CsHg (Pm-3m) by r²SCAN+rVV10+SOC → energy of formation -0.22 eV/atom
GaPbIO₆ (P312) by TASK → mean electron mass 0.62 m_e
ordered Ta₀.₅Nb₀.₅Pd₂ (Cmmm), +2% (001) biaxial strain, out-of-plane dimension fixed by HSEsol → density of states within about 0.2 eV of the Fermi level 0.353 states/eV per atom, energy relative to the unstrained cell 20.43 meV/atom, mean in-plane stress, positive in tension 10.06 GPa
ZnAl₂S₂TeSe (P1) by r2SCAN → computed smallest direct gap 2.731 eV
AuInSSe (P4mm) by PBEsol → density of states within about 0.2 eV of the Fermi level 0.227 states/eV per atom
AgBC₄N₄ (P-43m), ε_[001] = +0.8%, uniaxial by r2SCAN (remark: doubtful) → hole mass (harmonic mean over directions) 4.513 m_e
LiZn₂ScO₄ (I-42m) by HSE06 → lattice constant a 6.466 Å, lattice constant b 6.466 Å, lattice constant c 9.272 Å, density 4.226 g/cm³, mean distance to the nearest neighbour 1.987 Å
Pt2AgCu3 (P4/mmm) by PET-OMat-S (machine-learned potential) (remark: without LO-TO splitting) → top optical phonon 218 cm-1